Calculated properties

- Al3Cu2Sr (P6/mmm), constrained to the SrAg2Al3 lattice: r2SCAN meta-GGA ρ(300 K) 16 uOhm cm
- SrMg2Y (P4/mmm): r2SCAN meta-GGA ρ(300 K) 46 uOhm cm
- WC-type NbN, ε_biax = -3% in the (10-10) plane, all other strains zero: DFT (PBEsol) ρ(300 K) 19 uOhm cm; vs measured: unstrained NbN (phase not stated): resistivity 78 μΩ cm
- GaCuNiPd (I-4m2): r2SCAN meta-GGA ρ(300 K) 4 uOhm cm
- SrPtZn (P63/mmc): r2SCAN meta-GGA ρ(300 K) 10 uOhm cm
- Mg3Zr (P-6m2): r2SCAN meta-GGA ρ(300 K) 23 uOhm cm
- WV3 (Fm-3m): DFT (PBEsol) ρ(300 K) 12 uOhm cm
- InPt2Mg (I4/mmm): DFT (PBEsol) ρ(300 K) 4 uOhm cm
- NiInSb (F-43m): r2SCAN meta-GGA ρ(300 K) 12 uOhm cm
- Mo (Im-3m), -0.8% biaxial strain in the (110) plane: r2SCAN meta-GGA ρ(300 K) 5 uOhm cm; vs measured: unstrained Mo (Im-3m): resistivity 5.2 μΩ cm (bulk)
- Ru4NbHfTi2 (P4/mmm): DFT (PBEsol) ρ(300 K) 15 uOhm cm
- Ni2ZrLaGe2 (P-3m1): DFT (PBEsol) ρ(300 K) 53 uOhm cm
- ZnCo2ScGe2 (P-3m1): DFT (PBEsol) ρ(300 K) 20 uOhm cm
- Ta2SrBaO6 (P4/mmm), under +1.2% shear between [001] and [110]: DFT (PBEsol) ρ(300 K) 9 uOhm cm
- Pt2InTe3 (P-3m1): DFT (PBEsol) ρ(300 K) 18 uOhm cm
- face-centered cubic Pt, uniaxial [001] strain of +2%: r2SCAN meta-GGA ρ(300 K) 10 uOhm cm; vs measured: unstrained Pt (Fm-3m): resistivity 10 μΩ cm (293 K, wire)